When the Al₆Cu₂RuW (010) surface in Amm2 (6.4 Å film) is calculated with r2SCAN+SOC (remark: doubtful), the electronic DOS in a window of about ±0.2 eV centered on the Fermi energy is 0.426 states/eV per atom. We ran WC on Pt substituting for Be in BeO in P42/mnm (12.5% Pt) and found that its total spin moment per cell is 1.998 Bohr magnetons and its maximum site-projected spin moment is 1.092 Bohr magnetons. We ran DFT-r2SCAN on CrIrZn₇ in Imm2 and found that its V/N is 14.0 A^3/atom. We ran PET-MAD-S 1.6+D3(BJ) (machine-learned potential) on Hg6ZnCdTe8 in P1 and found that its bulk modulus is 42 GPa. We ran DFT-r2SCAN on Al₂InNP₂ in Imm2 and found that its a-axis lattice constant is 3.773 Å, its length of lattice vector b is 11.07 Å and its cell length c is 5.257 Å. When Zn_In in AuIn₂Sc₃ in P4/mmm (1 in 8) is calculated with DFT-r2SCAN, the electronic DOS in a window of about ±0.4 eV centered on the Fermi energy is 0.745 states/eV per atom. We ran r2SCAN+rVV10 on the CoSn₄ (101) surface in P4/nbm (8.3 Å film) (remark: doubtful: it includes the strain energy of another functional's geometry) and found that its surface energy is 0.79 J/m2. When the Co₄FeGe (100) surface in C2/m (14.9 Å film) is calculated with PBEsol+DMFT, the calculated band gap is 0.00 eV.